La₃Mn₂Sb₃O₁₄ (R3̄m); HISS; calculated widest gap near the Fermi level: 3.258 eV; calculated gap between filled and empty levels: 3.258 eV; largest spin moment on one atom: 4.478 μB
CsRbAg6Te4 (C2/m); hybrid DFT (HSE06); shear modulus (Hill average): 5.10 GPa; Young's modulus (Hill average): 12.82 GPa; energy of mixing from RbAg3Te2 and CsAg3Te2 in the P-3m1 structure: 0.886 meV/atom; Poisson's ratio (Hill average): 0.258; longitudinal speed of sound in a polycrystal: 1.809 km/s; transverse speed of sound in a polycrystal: 1.033 km/s
Ca₂GaGeAs (P2₁/m), (010) facet, 4.1-Å-thick slab; DFT (PBEsol); surface energy: 0.66 J/m2
KAl₂NbO₆ (C2/c); MACE-MPA-0+D3(BJ) (machine-learned potential); volume: 14.6 Å³/atom